{"compound": "solid Zn(C9H16NO)2 (C9H16NO has SMILES CCCCN=C(C)C=C(C)[O-])", "system": "molecular crystal, space group P-1, 2 formula units per primitive cell", "method": "rev-vdW-DF2", "mean Zn-O bond length [angstrom]": 1.975, "mean Zn-N bond length [angstrom]": 1.984, "closest intermolecular C···H contact [angstrom]": 2.65, "shortest intermolecular H···H distance [angstrom]": 2.17, "closest intermolecular O···H contact [angstrom]": 2.51, "closest intermolecular Zn···C contact [angstrom]": 3.84}
{"compound": "solid Zn(C8H14NO2)2 (C8H14NO2 has SMILES CCCN=C(C)C=C([O-])OC)", "system": "molecular solid, space group: P-1, formula units per primitive cell: 2", "method": "rev-vdW-DF2", "mean Zn-O bond length [angstrom]": 2.015, "mean Zn-N bond length [angstrom]": 1.976, "closest intermolecular C···H contact [angstrom]": 2.65, "shortest intermolecular H···H distance [angstrom]": 2.15, "closest intermolecular O···H contact [angstrom]": 2.52, "closest intermolecular Zn···C contact [angstrom]": 4.13}